Simulation summary

With optB86b-vdW on r²SCAN geometries, we obtain for Au migration by the vacancy mechanism in TaSi2 (P6222) (on Si's site, paired with a vacancy of Si, rich limits set by the pure elements or spontaneous vacancies, ignoring other compounds) (remark: the same calculation in r2SCAN missed its lab check; diffusion in real samples may be far faster) an activation energy of diffusion with equilibrium vacancies, Ta-rich of 2.10 eV and an activation energy of diffusion with equilibrium vacancies, Si-rich of 2.78 eV.
Calculations on Ru migration by the vacancy mechanism in Al3Sc (Pm-3m) (on Al's site, paired with a vacancy of Al, rich limits set by the pure elements or spontaneous vacancies, ignoring other compounds) with PBEsol on r²SCAN geometries (remark: the same calculation in r2SCAN missed its lab check; diffusion in real samples may be far faster) yield an activation energy of diffusion with equilibrium vacancies, Al-rich of 3.60 eV and an activation energy of diffusion with equilibrium vacancies, Sc-rich of 2.97 eV.
With PBEsol on r²SCAN geometries, we obtain for Ti migration by the vacancy mechanism in TiB2 (P6/mmm) (self-diffusion, rich limits set by the pure elements or spontaneous vacancies, ignoring other compounds) (remark: the same calculation in r2SCAN missed its lab check; may not be converged with the cell's size; diffusion in real samples may be far faster) an activation energy of diffusion with equilibrium vacancies, Ti-rich of 11.80 eV and an activation energy of diffusion with equilibrium vacancies, B-rich of 8.41 eV.
Calculations on vacancy-assisted Al migration in molybdenum mononitride (Pnma) (Mo-site substitution plus Mo vacancy, b < c < a cell convention, element-rich limits at the elemental phases or spontaneous vacancy onset, ignoring other compounds) with r2SCAN (remark: this method missed its lab check; the perfect host can distort, which makes this less sure; a structure wasn't relaxed in its final electronic state; diffusion in real samples may be far faster) yield an activation energy of diffusion with equilibrium vacancies, Mo-rich of 3.37 eV and an activation energy of diffusion with equilibrium vacancies, N-rich of 2.34 eV.
Calculations on Pt migration by the vacancy mechanism in Ti5Si3 (P63/mcm) (on Ti's site, paired with a vacancy of Ti, rich limits set by the pure elements or spontaneous vacancies, ignoring other compounds) with r2SCAN (remark: this method missed its lab check; a lower electronic state may exist; diffusion in real samples may be far faster) yield an activation energy of diffusion with equilibrium vacancies, Ti-rich of 5.18 eV and an activation energy of diffusion with equilibrium vacancies, Si-rich of 3.88 eV.
Calculations on vacancy-assisted Co migration in niobium nitride (P-6m2) (N sublattice, paired with V_N, rich limits at the elemental references or the onset of spontaneous vacancy formation, other compounds not considered) with RPBE on r²SCAN geometries (remark: the same calculation in r2SCAN missed its lab check; a lower path may be missing; diffusion in real samples may be far faster) yield an activation energy of diffusion with equilibrium vacancies, Nb-rich of 3.53 eV and an activation energy of diffusion with equilibrium vacancies, N-rich of 5.44 eV.
With optB86b-vdW on r²SCAN geometries, we obtain for vacancy-assisted Cu migration in dimolybdenum nitride (I4$_1$/amd) (Mo sublattice, paired with V_Mo, rich limits at the elemental references or the onset of spontaneous vacancy formation, other compounds not considered) (remark: the same calculation in r2SCAN missed its lab check; the host's order may not be its lowest; the perfect host can distort, which makes this less sure; may not be converged with the cell's size; diffusion in real samples may be far faster) an activation energy of diffusion with equilibrium vacancies, Mo-rich of 3.16 eV and an activation energy of diffusion with equilibrium vacancies, N-rich of 2.91 eV.
With PBEsol on r²SCAN geometries, we obtain for vacancy-assisted Zn migration in zirconium nitride (Fm-3m) (N sublattice, paired with V_N, rich limits at the elemental references or the onset of spontaneous vacancy formation, other compounds not considered) (remark: the same calculation in r2SCAN missed its lab check; diffusion in real samples may be far faster) an activation energy of diffusion with equilibrium vacancies, Zr-rich of 2.91 eV and an activation energy of diffusion with equilibrium vacancies, N-rich of 5.88 eV.
With RPBE on r²SCAN geometries, we obtain for vacancy-assisted Si migration in copper (Fm-3m) (occupying the Cu lattice site, associated with a missing Cu atom) (remark: the same calculation in r2SCAN missed its lab check on differences between solutes) an E$_a$ for diffusion, equilibrium c$_v$ of 1.49 eV and a Q at fixed vacancy concentration of 0.53 eV.
Calculations on vacancy-assisted Al migration in rhodium metal (Fm-3m) (occupying the Rh lattice site, associated with a missing Rh atom) with r2SCAN (remark: this method missed its lab check on differences between solutes) yield an E$_a$ for diffusion, equilibrium c$_v$ of 3.49 eV and a Q at fixed vacancy concentration of 1.64 eV.
Calculations on vacancy-assisted Pt migration in nickel monoaluminide (Pm-3m) (Al sublattice, paired with V_Al, rich limits at the elemental references or the onset of spontaneous vacancy formation, other compounds not considered) with RPBE on r²SCAN geometries (remark: the same calculation in r2SCAN missed its lab check; an upper bound; diffusion in real samples may be far faster) yield an activation energy of diffusion with equilibrium vacancies, Ni-rich of 2.49 eV and an activation energy of diffusion with equilibrium vacancies, Al-rich of 3.53 eV.
With PBEsol on r²SCAN geometries, we obtain for vacancy-assisted Al migration in zirconium diboride (P6/mmm) (Zr sublattice, paired with V_Zr, rich limits at the elemental references or the onset of spontaneous vacancy formation, other compounds not considered) (remark: the same calculation in r2SCAN missed its lab check; may not be converged with the cell's size; diffusion in real samples may be far faster) an activation energy of diffusion with equilibrium vacancies, Zr-rich of 10.80 eV and an activation energy of diffusion with equilibrium vacancies, B-rich of 7.56 eV.